BaO$_{6}$PV (P2$_{1}$/c)
functional: DFT (r2SCAN)
K$_{0}$: 73 GPa